DFT results

HISS gives a (110)-oriented MnMoNbTa surface in P4mm (8.8 Å film) (remark: doubtful: the cells may be in different spin or electronic states, so their differences needn't come from the stated change) a DOS within ~0.2 eV of E_F of 0.566 states/eV per atom.

DFT (PBEsol) gives Ni₂MnW in I4/mmm a polycrystalline P-wave velocity of 5.678 km s⁻¹, a transverse acoustic velocity v_T in polycrystalline form of 2.993 km s⁻¹ and a Θ_D (elastic) of 438.5 K.

r2SCAN meta-GGA predicts that a neutral nickel antisite on the platinum site (Ni_Pt) (5-fold site) in NiPt₃Ca₂Ge₄ in P-4m2 (30-atom cell) has a DOS within ~0.4 eV of E_F of 0.478 states/eV per atom.

DFT-LDA predicts that a nickel atom occupying a silicon lattice site (Ni_Si) in chalcopyrite cadmium silicon arsenide (1 in 10) has an energy of substitution of 1.5 eV.

HSE06 hybrid DFT gives a scandium atom occupying a titanium lattice site (Sc_Ti) in TiW₂HfSi₄ in Pm (1 in 4) a DOS within ~0.4 eV of E_F of 0.291 states/eV per atom.

DFT (PBEsol) predicts that the (001) surface of Ag4Cu in Cmcm (8.0 Å film) (remark: doubtful: the k-mesh, or the interpolation on it, may be too coarse) has a DOS within ~0.2 eV of E_F of 0.310 states/eV per atom.

HSE06+D3(BJ) predicts that a sheet of PtPdTe3S in P3m1 (1 layer) (remark: doubtful: the average over energy may be far from the value at the Fermi level itself, and can even change the other way) has a DOS within ~0.2 eV of E_F of 0.457 states/eV per atom.

r2SCAN meta-GGA predicts that a cadmium atom occupying a gold lattice site (Cd_Au) in AuCuO₂ in I4₁22 (1 in 8) has a DOS within ~0.4 eV of E_F of 0.451 states/eV per atom.

r²SCAN+SOC predicts that an antimony atom occupying a tin lattice site (Sb_Sn) (8-fold site) in Sn₃AgRh₄La₂ in C222 (1 in 9) has a DOS within ~0.4 eV of E_F of 0.569 states/eV per atom.

HSE06 hybrid DFT predicts that a cobalt atom occupying a nickel lattice site (Co_Ni) (site 1 of 2) in Al₄AgNi₃ in P4/mmm (1 in 12) has a DOS within ~0.4 eV of E_F of 0.291 states/eV per atom.

r²SCAN+rVV10 predicts that a neutral Pt-on-Ti antisite in Ti2Pt3Ni3 in Pmmm (32-atom cell, from the pure elements) has an energy of formation of 2.8 eV.

N12 predicts that a (11-20)-oriented AlInSbAs surface in P3m1 (17.3 Å film) has a calculated VBM–CBM gap of 0.5 eV.

rVV10 gives V substituting for Hf in Hf2ZrTiSe8 in P2/m (1 in 6) an energy of substitution of 2.3 eV.

DFT (PBEsol) predicts that a neutral silver antisite on the zinc site (Ag_Zn) (site 2 of 4) in Ga₄Zn₇Ag in P-3m1 (48-atom cell) has a DOS within ~0.4 eV of E_F of 0.318 states/eV per atom.

HSE06 hybrid DFT gives Ga₂AgAu₄La in R-3m (remark: doubtful) a DOS within ~0.4 eV of E_F of 0.304 states/eV per atom.

r²SCAN+SOC predicts that La6Sc3Pd2Ir10Sb9 in C222 (close pair) has a DOS within ~0.4 eV of E_F of 0.609 states/eV per atom.